Calculated properties

Crystal & Case & Method & ΔE_sub [eV] \\
\hline
β-indium monoselenide & In-site Zn, substituted fraction x = 1/16 & MACE-MPA-0+D3(BJ) (machine-learned potential) & 0.43 \\